crystal & space group & system & functional & remark & surface energy σ [J m⁻²] \\
\hline
Al$_5$As$_3$Sb$_2$ & R3m & (11$\bar{2}$0) slab, 6.2 Å thick & DFT (LDA) & doubtful: it includes the strain energy of another functional's geometry & 0.79 \\
LaRhCuZn & R3m & (11-20) surface, 6.4 Å film & DFT-r2SCAN & - & 1.18 \\
Rb$_2$Te$_5$ & C2/m & (110) slab, 13.5 Å thick & DFT-r2SCAN & - & 0.14 \\
BaSr$_4$O$_5$ & C2/m & (010) slab, 5.5 Å thick & DFT (LDA) & doubtful: it includes the strain energy of another functional's geometry & 1.62 \\
ZrMnGe & I4/mmm & (001) slab, 13.5 Å thick & DFT-r2SCAN & - & 1.63 \\
PtAg5 & P-62m & (10-10) surface, 12.8 Å film & DFT-HSE06 & doubtful: it includes the strain energy of another functional's geometry & 0.89 \\
LaY4P5 & Immm & (001) surface, 10.0 Å film & optB88-vdW & doubtful: it includes the strain energy of another functional's geometry & 1.74 \\
Al$_5$NP$_3$As & Imm2 & (100) slab, 3.8 Å thick & rMS-RPBEl & - & 0.64 \\